Computed values

## La2GaSi3 (Pmm2), on the lattice of Sr2GaSi3
r2SCAN results
density of states within about 0.2 eV of the Fermi level: 0.552 states/eV per atom
Drude plasma energy (mean over directions): 4.603 eV
resistivity times mean free path, ρλ (mean over directions): 14.83 10⁻¹⁶ Ω m²